Within r2SCAN+rVV10, a free-standing (111) film of 6 cation layers cut from polar orthorhombic (Pca21) HfO2 (polar axis c, 1×2 cell, with 2 × (OH⁻ added on the positive face and H⁺ added on the negative face), doped with 2 Al for Hf and 1 O vacancy per 90 Å² cell, dopants in the outermost cation layer at the polarization's positive face) (remark: not checked against measurements; includes a lasting rearrangement of the host) is found to have a mean CN_eff(Al) of 4.8, a ⟨d_bond⟩ of Al of 1.863 angstrom, an average Bader effective charge of Al of 2.50 e, a minimum Al–Al separation of 3.41 angstrom, a minimum Al–oxygen vacancy separation of 2.39 angstrom and a mean per-bond change in bond vector at large distances from the dopants of 0.01 angstrom.